First-principles data

mBEEF gives neutral antisite Mg on the Nb sublattice (6-fold site) in triclinic Mg2Nb2O7 in P-1, no. 2 (44-atom cell) a total magnetic moment per cell of 2.999 μ_B and a largest local magnetic moment (spin contribution) of 1.179 μ_B.
PBEsol gives Cu replacing Mg (site 1 of 3) in monoclinic Mg3Ga2SnO8 in Cm, no. 8 (1 in 6) a substitutional energy of 5.10 eV.
PBEsol gives spinel cadmium indate in Fd-3m, no. 227 an E_f of -1.50 eV per atom.
r2SCAN predicts that Zr2FeZn in Cmmm has a net magnetic moment μ of 0.10 μ_B/atom.
PBEsol gives Ca replacing Mg in cubic Mg2AuAg in Fm-3m, no. 225 (1 in 16) a near-Fermi-level density of states (DOS, window half-width ≈ 0.4 eV) of 0.291 states/eV per atom.
SCAN+rVV10 gives orthorhombic ordered CdS0.25Se0.75 in Amm2, no. 38 an atomic volume of 27.5 Å3/atom.
HSE06 predicts that In replacing Ga (site 3 of 3) in orthorhombic Ba2MgGa4Al3 in C222, no. 21 (1 in 12) has a near-Fermi-level density of states (DOS, window half-width ≈ 0.4 eV) of 0.252 states/eV per atom.
PBEsol gives orthorhombic TiNiAs in Pnma, no. 62 a near-Fermi-level density of states (DOS, window half-width ≈ 0.4 eV) of 0.713 states/eV per atom.
PBEsol gives neutral interstitial H in rhombohedral KMo6S8 in R-3, no. 148 (30-atom cell) a near-Fermi-level density of states (DOS, window half-width ≈ 0.4 eV) of 0.521 states/eV per atom.
optB88-vdW gives neutral antisite Pd on the Sc sublattice in orthorhombic ScPdP in Pnma, no. 62 (24-atom cell, from the pure elements) (remark: doubtful: it includes the strain energy of another functional's geometry) a formation enthalpy of 3.35 eV.
HSE06 predicts that the tetragonal YTOS(101) surface in I4/mmm, no. 139 (11.1 Å film) has an electron affinity (EA) of 3.23 eV.
PBEsol gives a neutral Co vacancy (14-fold site) in Fe2Co3Pt in P-3m1 (36-atom cell, from the pure elements) a formation enthalpy of 1.90 eV.